Computed values

monoclinic CsAuCdTe2 (cesium gold cadmium telluride) (C2/m), I atom occupying a Te lattice site (I_{Te}), substituted fraction x = 1/12
functional: HSE
remark: doubtful: the cells may differ in a second way, such as a distortion that only some of them made, so their differences needn't come from the stated change
calculated largest gap near EF: 1.988 eV

orthorhombic YAlN2 (yttrium aluminum nitride) (Pna2_1), (010) slab, t_film = 10.5 Å
functional: optB88-vdW
electron affinity: 1.68 eV

monoclinic Cs2ZrCl4Br2 (C2/m), neutral Cs-site vacancy (V_{Cs}), 36-atom supercell, elemental reference states
functional: PET-OMat-S+D3(BJ) (machine-learned potential)
formation enthalpy: 4.38 eV

hexagonal Ti6Ge2Pt (P-62m)
functional: r²SCAN
calculated band-gap energy: 0.00 eV

orthorhombic Rb2AuBi intermetallic (Cmcm), Pt atom occupying an Au lattice site (Pt_{Au}), substituted fraction x = 1/8
functional: BEEF-vdW
total magnetization of the cell: 0.993 μ_B
maximum local spin moment: 0.239 μ_B

tetragonal Pt3PdNi4 intermetallic (P4mm), (110) slab, t_film = 3.8 Å
functional: GGA-PBEsol
workfunction: 5.45 eV

tetragonal Cu8P (copper phosphide) (I4/mmm), (100) slab, t_film = 7.6 Å
functional: HSE
remark: doubtful: it includes the strain energy of another functional's geometry
surface energy γ: 1.25 J m-2

rhombohedral ZnGaAsS (R3m), (11-20) slab, t_film = 5.9 Å
functional: r2SCAN+D3(BJ)
surface energy γ: 0.79 J m-2

tetragonal ordered RbCl0.8I0.2 (I4/mmm), (100) slab, t_film = 9.6 Å
functional: GGA-PBEsol
surface energy γ: 0.18 J m-2

chalcopyrite CuBSe2, Ga atom occupying a B lattice site (Ga_{B}), substituted fraction x = 1/8
functional: HSE
calculated largest gap near EF: 2.481 eV
calculated HOMO-LUMO gap: 2.481 eV

tetragonal LaRuAsO (P4/nmm), Zr atom occupying a La lattice site (Zr_{La}), doped with 25% zirconium
functional: BEEF-vdW
average DOS within approximately ±0.4 eV of the Fermi level: 0.266 states/eV per atom

hexagonal Ca2PtGe3 (calcium platinum germanide) (P6/mmm), Ba atom occupying a Ca lattice site (Ba_{Ca}) (next to 8 Ge and 4 Pt), substituted fraction x = 1/8
functional: r²SCAN
average DOS within approximately ±0.4 eV of the Fermi level: 0.268 states/eV per atom

triclinic FePdNi3 intermetallic (P-1), (001) slab, t_film = 10.7 Å
functional: EAM (force field)
surface energy γ: 1.94 J m-2

triclinic V3W3Mo intermetallic (P-1)
functional: GGA-PBEsol
average DOS within approximately ±0.4 eV of the Fermi level: 0.710 states/eV per atom
shear modulus (VRH average): 96.22 GPa
isotropic Young's modulus in the Voigt–Reuss–Hill (VRH) scheme: 257.3 GPa
Hill-averaged Poisson ratio: 0.337
polycrystalline longitudinal sound velocity: 5.458 km s⁻¹
aggregate shear-wave velocity VS: 2.707 km s⁻¹

tetragonal Sr4ZnIn intermetallic (P4/mmm), neutral Sr-site vacancy (V_{Sr}) (13-fold site), 24-atom supercell, elemental reference states
functional: r²SCAN
formation enthalpy: 1.53 eV

tetragonal BaGa intermetallic (I4/mmm), (100) slab, t_film = 11.0 Å
functional: r²SCAN
avg. NN distance rNN: 2.966 Å
slab thickness between the outermost nuclei: 9.770 Å
smallest interatomic separation: 2.398 Å